{"compound": "4H-SiC", "system": "complex of C-site B and C-site B, 4H polytype, charge -1, spin 1/2, on the quasi-cubic site of C and the quasi-cubic site of C, about Cs symmetry, nucleus: Si with 3 C at 1.89 to 1.90 Å and 1 B at 1.92 Å, 1.92 Å from the atom with the most spin, mean of 2 alike", "method": "PBEsol on HSE06 geometries", "remark": "the isotropic part lacks core polarization", "isotropic ²⁹Si hyperfine coupling a [MHz]": 9.55, "axial ²⁹Si hyperfine coupling b (A∥ = a + 2b) [MHz]": 0.22}
{"compound": "diamond cubic Si", "space_group": "Fd-3m", "system": "Hf in an interstitial position, charge +1, spin 3/2, about Td symmetry, nucleus: Si with 4 Si at 2.36 Å, 8.06 Å from the atom with the most spin, mean of 24 alike", "method": "r2SCAN on HSE06 geometries", "remark": "the isotropic part lacks core polarization", "isotropic ²⁹Si hyperfine coupling a [MHz]": -2.60, "axial ²⁹Si hyperfine coupling b (A∥ = a + 2b) [MHz]": -0.07}
{"compound": "beta-Si3N4", "space_group": "P63/m", "system": "Ta on Si's site, charge 0, spin 1/2, about Cs symmetry, nucleus: Si with 4 N at 1.73 to 1.74 Å, 4.59 Å from the atom with the most spin", "method": "HSE06", "remark": "the isotropic part lacks core polarization", "isotropic ²⁹Si hyperfine coupling a [MHz]": -19.4, "axial ²⁹Si hyperfine coupling b (A∥ = a + 2b) [MHz]": -1.32}
{"compound": "α-quartz SiO2", "system": "complex of Si-site Mg and an O vacancy, charge -1, spin 1/2, about C1 symmetry, nucleus: Si with 3 O at 1.61 to 1.62 Å, with the most spin", "method": "HSE06", "remark": "the isotropic part lacks core polarization", "isotropic ²⁹Si hyperfine coupling a [MHz]": -993, "axial ²⁹Si hyperfine coupling b (A∥ = a + 2b) [MHz]": -54.3}